Computed values

With ωB97M-V//ωB97X-D3(BJ), we obtain for the gas-phase dissociation iPr-amd⁺ (rearranged) → (CH3)2CHNC(CH3)NC(CH3)2⁺ + H (parent molecule: the neutral radical of the N,N'-diisopropylacetamidinato ligand) (remark: not checked against measurements) a dissociation energy D_0 of 3.66 eV.